Simulation summary

Q: What does r2SCAN meta-GGA give for EuCuIn$_{4}$ (001) [Cmcm] (outermost layer a half layer of EuCuIn, subsurface In)?
A: The electron work function is 3.6 eV.

Task: estimate the r2SCAN meta-GGA result for β-ZnP$_{2}$O$_{6}$ (100) (outermost layer a half layer of O, subsurface O and 2 P and, on the other side, outermost layer O, subsurface O, a half layer of O and P).
Answer: mean specific surface energy 0.75 J/m², energy of occupied surface states above the valence band maximum 1.46 eV and average isotropic surface stress (positive = tensile) 0.0 N/m

Q: What does r²SCAN with HSE06 band edges give for Ni on Mg's site in MgZn3S4 [P-43m]?
A: The ε(+/0) − E$_{v}$ is 0.62 eV, the donor ionization energy (+/0) is 2.95 eV, the acceptor ionization energy (0/-) is 2.56 eV and the E$_{c}$ − ε(0/-) is 1.01 eV.

Task: estimate the r2SCAN meta-GGA result for Ba$_{15}$SrCa$_{4}$ (115) [P4/mmm] (outermost layer Ba$_{15}$SrCa$_{4}$, subsurface Ba$_{15}$SrCa$_{4}$).
Answer: surface energy per unit area 0.3 J/m²

Q: What does r²SCAN with HSE06 band edges give for substitutional nitrogen on the sulfur site in Zn$_{2}$TeS [Cm] (site 2a at 0.18 0 0.05, in the growth that favours it most)?
A: The defect formation energy of the 0 charge state for E$_{F}$ at the valence band edge is 2.24 eV and the defect formation energy of the -1 charge state for E$_{F}$ at the valence band edge is 2.29 eV.

Q: What does r2SCAN meta-GGA give for TmPtAl (001) [Pnma] (outermost layer Tm, subsurface Pt)?
A: The outward displacement of the outermost Tm atoms relative to the slab centre is -0.09 Å.

Task: estimate the r²SCAN with HSE06 band edges result for a tin monovacancy in kesterite Cu$_{2}$BeSnSe$_{4}$ (in the growth that favours it most).
Answer: defect formation energy of the +2 charge state for E$_{F}$ at the valence band edge 2.30 eV, defect formation energy of the +1 charge state for E$_{F}$ at the valence band edge 2.64 eV, defect formation energy of the -3 charge state for E$_{F}$ at the valence band edge 5.52 eV and defect formation energy of the -4 charge state for E$_{F}$ at the valence band edge 7.38 eV

Q: What does r2SCAN meta-GGA give for substitutional chlorine on the sulfur site neighboring substitutional rhenium on the tungsten site in 2H-WS$_{2}$ [P6$_{3}$/mmc]?
A: The ε(+/0) − E$_{v}$ is 0.35 eV.

Q: What does r²SCAN with HSE06 band edges give for a lithium interstitial defect in Y$_{2}$(CO$_{3}$)$_{3}$ [I2$_{1}$3] (in the growth that favours it most) (remark: further charges may be stable)?
A: The defect formation energy of the +1 charge state for E$_{F}$ at the valence band edge is -3.08 eV and the defect formation energy of the 0 charge state for E$_{F}$ at the valence band edge is 2.80 eV.

Task: estimate the r2SCAN meta-GGA result for a random substitutional alloy of Ag$_{2.25}$Cu$_{0.75}$PS$_{4}$ [Pmn2$_{1}$].
Answer: average nearest-neighbor distance d(Ag–S) 2.56 Å and average nearest-neighbor distance d(Cu–S) 2.32 Å

Q: What does r2SCAN meta-GGA give for the (100) surface of V6CrMn [Amm2] (ending in V3Cr over V3Mn)?
A: The electron work function is 4.7 eV.

Task: estimate the r²SCAN with HSE06 band edges result for an oxygen monovacancy in delafossite YCuO$_{2}$ [R$\bar{3}$m] (remark: further charges may be stable).
Answer: number of unpaired electrons in the +2 charge state 0.00, number of unpaired electrons in the +1 charge state 1 and number of unpaired electrons in the 0 charge state 0.00

Q: What does HSE06 hybrid DFT give for C$_{17}$H$_{9}$Cl$_{2}$NO$_{3}$Pb (100) [P$\bar{1}$] (outermost layer H, subsurface Cl, from the bulk band edges)?
A: The electron affinity (EA) is 4.3 eV.

Q: What does r2SCAN meta-GGA give for a neutral Mn vacancy in Heusler Rh2MnSn [Fm-3m] (Mn-rich)?
A: The formation energy E$_{f}$ is 1.5 eV.

Q: What does r2SCAN meta-GGA give for the (110) surface of Ge2ON2 [Cmc21] (ending in GeN over O)?
A: The energy of occupied surface states above the valence band maximum is 0.48 eV, the lowest empty surface level below the bottom of the conduction band is 0.20 eV and the isotropic surface stress f (tensile positive) is -1.0 N/m.

Task: estimate the HSE06 hybrid DFT result for oxygen on the chlorine site in Ca$_{2}$VO$_{4}$Cl [Pbcm].
Answer: ε(+/0) − E$_{v}$ 1.61 eV, donor ionization energy (+/0) 3.32 eV, acceptor ionization energy (0/-) 2.71 eV and E$_{c}$ − ε(0/-) 2.22 eV

Q: What does r2SCAN meta-GGA give for Ba$_{2}$EuReO$_{6}$ (111) [Fm$\bar{3}$m] (outermost layer a half layer of Eu, subsurface Ba)?
A: The local magnetic moment of the topmost Eu atoms is 6.45 μB and the local magnetic moment of the topmost Re atoms is 0.49 μB.

Q: What does HSE06 hybrid DFT give for LiIn(IO$_{3}$)$_{4}$ [P$\bar{1}$]?
A: The computed electronic band gap of a single layer is 4.66 eV.

Q: What does r²SCAN+rVV10 give for a neutral selenium monovacancy in SbSe$_{2}$ [C2/m] (site 4i at 0.39 0 0.93, Se-rich)?
A: The E$_{f}$ (unrelaxed) is 1.34 eV and the change in total magnetic moment is 0.0 μB.

Task: estimate the r²SCAN+rVV10 result for Ag$_{2}$NpI$_{6}$ [R3].
Answer: net magnetic moment μ 0.0 μB/atom

Task: estimate the r2SCAN meta-GGA result for ScIr$_{3}$Si$_{7}$ (10$\bar{1}$1) [R$\bar{3}$c] (outermost layer Si, subsurface Si, IrSi and Si).
Answer: electron work function 4.6 eV

Task: estimate the HSE06 hybrid DFT result for Ca$_{2}$CrNbO$_{6}$ (001) [P2$_{1}$/c] (outermost layer Ca$_{2}$O$_{2}$, subsurface 2 O, from the bulk band edges).
Answer: IP 4.6 eV

Q: What does r2SCAN meta-GGA give for the (211) surface of BiCu2O4 [I41/a] (ending in BiO over O and, on the other side, ending in O over Cu)?
A: The mean specific surface energy is 0.83 J/m² and the average isotropic surface stress (positive = tensile) is 1.3 N/m.

Q: What does r2SCAN meta-GGA give for the (101) surface of PdSn [Pnma] (ending in Pd over PdSn)?
A: The outward displacement of the outermost Pd atoms relative to the slab centre is -0.19 Å.

Q: What does r²SCAN with HSE06 band edges give for substitutional nitrogen on the oxygen site in Cd$_{2}$(SO$_{4}$)(OH)$_{2}$ [C2/c] (site 8f at 0.11 0.42 0.41, in the growth that favours it most)?
A: The defect formation energy of the +1 charge state for E$_{F}$ at the valence band edge is 2.61 eV, the defect formation energy of the 0 charge state for E$_{F}$ at the valence band edge is 3.57 eV and the defect formation energy of the -1 charge state for E$_{F}$ at the valence band edge is 5.90 eV.

Task: estimate the HSE06 hybrid DFT result for a potassium monovacancy in K$_{2}$Ag$_{4}$S$_{3}$ [C2/m] (site 4i at 0.17 0 0.34).
Answer: acceptor ionization energy (0/-) 0.03 eV and E$_{c}$ − ε(0/-) 0.85 eV

Task: estimate the HSE06 hybrid DFT result for Gd$_{2}$NiO$_{4}$ (103) [I4/mmm] (outermost layer a half layer of O, subsurface O and Gd, from the bulk band edges).
Answer: electron affinity (EA) 2.4 eV

Q: What does HSE06 hybrid DFT give for triclinic SmBO$_{3}$ (001) (outermost layer 2 O, subsurface Sm, from the bulk band edges) (remark: 4f levels left out)?
A: The electron affinity (EA) is 0.3 eV.

Task: estimate the r²SCAN+rVV10 with HSE06 band edges result for substitutional chlorine on the sulfur site in α-SnS (remark: further charges may be stable).
Answer: ε(+/0) − E$_{v}$ 1.17 eV and donor ionization energy (+/0) 0.00 eV

Q: What does r²SCAN+rVV10 give for SrIrSi [P4/nmm]?
A: The DOS at the Fermi level (SOC included) is 0.43 per eV per atom.

Q: What does HSE06 hybrid DFT give for substitutional lanthanum on the aluminum site neighboring substitutional yttrium on the aluminum site in α-Al$_{2}$O$_{3}$ [R$\bar{3}$c] (remark: some electrons of La_Al–Y_Al(-2) may be the host's own)?
A: The ε(-/2-) − E$_{v}$ is 8.02 eV and the E$_{c}$ − ε(-/2-) is 0.09 eV.

Task: estimate the r2SCAN meta-GGA result for YMg$_{11}$Pd (001) [C2/m] (outermost layer a half layer of MgPd, subsurface 2 Mg).
Answer: outward displacement of the outermost Mg atoms relative to the slab centre 0.02 Å and outward displacement of the outermost Pd atoms relative to the slab centre -0.83 Å